Simulation summary

[r²SCAN] AlGa₃Zr₃ [C2/m], (113) facet: surface energy σ = 1.64 J m⁻²
[r²SCAN] ZrNbN3 [Pnma], (100) surface: surface energy σ = 1.17 J m⁻²
[r²SCAN] CaGeF₆ [R3̄], (011̄2) facet: surface energy σ = 0.38 J m⁻²
[r²SCAN] BeCu₂SiTe₄ [I4̄], (101) facet: surface energy σ = 0.43 J m⁻²
[r²SCAN+D4] silicon monoselenide [Pnma], (110) facet: surface energy σ = 0.24 J m⁻²
[r²SCAN] WNi6Zn [P4/mmm], (111) surface, no spin: surface energy σ = 2.65 J m⁻²
[r²SCAN] CdPt₅As [P4/mmm], (001) facet: surface energy σ = 1.16 J m⁻²
[r²SCAN+rVV10] patrónite (vanadium tetrasulfide), (131̄) facet: surface energy σ = 0.18 J m⁻²
[r²SCAN] Hf4TlN2 [Cmcm], (001) surface: surface energy σ = 1.65 J m⁻²
[r²SCAN] GaBa [R3̄m], (0001) facet: surface energy σ = 0.30 J m⁻²
[r²SCAN+D4] GaSiSe [R-3m], (0001) surface: surface energy σ = 0.12 J m⁻²
[r²SCAN+rVV10] Ir₂LaAs₂ [P4/nmm], (100) facet: surface energy σ = 1.18 J m⁻²
[r²SCAN] mercury(II) molybdate [I4₁/a], (112) facet: surface energy σ = 0.41 J m⁻²
[r²SCAN] YRh5 [P6/mmm], (10-10) surface: surface energy σ = 1.92 J m⁻²
[r²SCAN] iron cobaltite [Imma], (121) facet (remark: may be polar): surface energy σ = 1.39 J m⁻²
[r²SCAN] Y2WO6 [P2/c], (013) surface: surface energy σ = 0.95 J m⁻²
[r²SCAN] TiGe₁₁N₁₆ [Pm], (101) facet: surface energy σ = 2.10 J m⁻²
[r²SCAN+rVV10] Al₃LuC₃ [P6₃/mmc], (0001) facet (remark: may be polar): surface energy σ = 2.18 J m⁻²
[r²SCAN] Ag2HgGeTe4 [I-4], (001) surface: surface energy σ = 0.26 J m⁻²
[r²SCAN] Al₂Mo₃Nb₃ [R32], (101̄4) facet: surface energy σ = 2.56 J m⁻²
[r²SCAN] La17Sn6VO36 [P1], (100) surface: surface energy σ = 0.69 J m⁻²
[r²SCAN+U] BaMnAs₂O₈ [C2/m], (112̄) facet: surface energy σ = 0.68 J m⁻²
[r²SCAN] CaAs2P [P-1], (1-10) surface: surface energy σ = 0.54 J m⁻²
[r²SCAN] IrMn₃ [P6₃/mmc], (101̄3) facet: surface energy σ = 1.97 J m⁻²